{"formula": "ThIr2Si2", "sg": "P4/nmm", "case": "+3% biaxial strain in the (001) plane", "xc": "DFT (r2SCAN)", "a-axis length [Å]": 4.302, "unit-cell parameter c [Å]": 9.658, "D_calc [g/cc]": 12.49, "average nearest-neighbour interatomic distance [Å]": 2.579, "shortest Si–neighbor distance in the first coordination shell [Å]": 2.392, "maximum first-shell bond length around silicon [Å]": 2.493}
{"formula": "trigonal Hf₂Se₆V", "sg": "P-3m1", "xc": "rev-vdW-DF2", "ΔE_f [eV/atom]": -1.1}
{"formula": "monoclinic C₂GeO₆", "sg": "C2", "xc": "MACE-MPA-0 (machine-learned potential)", "lowest optical phonon frequency at Γ (imaginary shown as negative) [cm⁻¹]": 154.1}
{"formula": "Zr5TiN6", "sg": "P-3m1", "xc": "DFT (PBE)", "ΔE_f [eV/atom]": -1.7}
{"formula": "rhombohedral ordered W₀.₅Mo₀.₅S₁.₅Se₀.₅", "sg": "R3m", "case": "+3% (0001) biaxial strain, out-of-plane dimension fixed", "xc": "GFN1-xTB (tight binding)", "computed E_g [eV]": 0.3}
{"formula": "monoclinic Mg₆S₂Se₃Te", "sg": "C2", "xc": "DFT (PBEsol)", "average nearest-neighbor distance at the 4-coordinate Mg site [Å]": 2.567}
{"formula": "L10-ordered GaMn", "case": "+0.5% biaxial strain parallel to (001)", "xc": "LAK", "density of electronic states g(E) within roughly 0.2 eV on either side of the Fermi level [states/eV per atom]": 0.556, "⟨v_F⟩ [10⁵ m/s]": 5.023, "near-E_F spin polarization [%]": -9.95, "maximum site-projected spin moment [μB]": 3.047}
{"formula": "trigonal BrCl₂K₃", "sg": "P3m1", "xc": "DFT (PBE)", "D_calc [g/cc]": 2.192, "average nearest-neighbour interatomic distance [Å]": 3.221}
{"formula": "triclinic As₂BiO₁₀Sb", "sg": "P-1", "xc": "WC", "ΔE_f [eV/atom]": -1.0}
{"formula": "monoclinic CoGe₄Ni₂Ru", "sg": "Pm", "case": "+3% (001) biaxial strain, out-of-plane dimension fixed", "xc": "DFT (PBE)", "density of electronic states g(E) within roughly 0.4 eV on either side of the Fermi level [states/eV per atom]": 0.488}
{"formula": "rhombohedral GeSb₂Te₄", "sg": "R-3m", "case": "-1% biaxial strain parallel to (0001)", "xc": "DFT (PBEsol)", "energy relative to the unstrained structure [meV/atom]": 1.151, "mean in-plane normal stress in the tension-positive convention [GPa]": -0.589}
{"formula": "zinc blende Si₀.₅Ge₀.₅", "xc": "DFT (PBE)", "ΔE_f [eV/atom]": 0.0}
{"formula": "rhombohedral ordered NiGe₀.₂₅Si₀.₇₅", "sg": "R3", "case": "-1.5% biaxial strain parallel to (11-20)", "xc": "MACE-MPA-0 (machine-learned potential)", "cell volume per atom [A^3/atom]": 11}
{"formula": "orthorhombic ordered W₀.₂₅Mo₀.₇₅S₁.₅Se₀.₅", "sg": "Pmm2", "xc": "GFN1-xTB (tight binding)", "remark": "doubtful: it relaxed to a cell whose proportions differ from the given one's by over 8%", "cell volume per atom [A^3/atom]": 18}
{"formula": "rhombohedral ordered GaTe₀.₅Se₀.₅", "sg": "R3m", "case": "-1.5% biaxial strain parallel to (0001)", "xc": "PBE+D3(BJ)", "lowest optical phonon frequency at Γ (imaginary shown as negative) [cm⁻¹]": 49.28}
{"formula": "Rb2PtSi2", "sg": "P-3m1", "xc": "DFT (r2SCAN)", "ΔE_f [eV/atom]": -0.1}